Calculated properties

compound; symmetry; method; result
Rb₇EuFe₆O₂(PO₄)₈; P1̄, No. 2; HSE06; "magnitude of the largest Eu magnetic moment within atomic spheres 5.88 μB; magnitude of the largest Fe magnetic moment within atomic spheres 4.03 μB; magnitude of the largest O magnetic moment within atomic spheres 0.10 μB"
rubidium gallium chromium fluoride Rb₂GaCrF₆; Fm3̄m, No. 225; HSE06; magnitude of the largest Cr magnetic moment within atomic spheres 2.45 μB
magnesium manganese oxide MgMn₂O₄; P2₁, No. 4; HSE06; magnitude of the largest Mn magnetic moment within atomic spheres 3.34 μB
ytterbium bromide YbBr₃; C2/m, No. 12; HSE06; magnitude of the largest Yb magnetic moment within atomic spheres 0.97 μB
zinc manganese fluoride ZnMnF₆; R3̄, No. 148; HSE06; magnitude of the largest Mn magnetic moment within atomic spheres 2.54 μB
GaCrBr₂F; P4/mmm, No. 123; HSE06; magnitude of the largest Cr magnetic moment within atomic spheres 3.06 μB
mercury nickel fluoride HgNiF₂; Fdd2, No. 43; HSE06; magnitude of the largest Ni magnetic moment within atomic spheres 1.70 μB
cobalt scandium oxide CoSc₂O₄; Fd3̄m, No. 227; HSE06; magnitude of the largest Co magnetic moment within atomic spheres 2.58 μB
actinium iron oxide Ac₃FeO₆; Cmc2₁, No. 36; HSE06; "magnitude of the largest Fe magnetic moment within atomic spheres 3.78 μB; magnitude of the largest O magnetic moment within atomic spheres 0.20 μB"
V2CSe2; P-3m1; HSE06; magnitude of the largest V magnetic moment within atomic spheres 0.52 μB
Ba2Cu3ScO6; P4/mmm; HSE06; magnitude of the largest Cu magnetic moment within atomic spheres 0.67 μB
lanthanum scandium technetium oxide LaScTcO₆; C2, No. 5; HSE06; magnitude of the largest Tc magnetic moment within atomic spheres 0.49 μB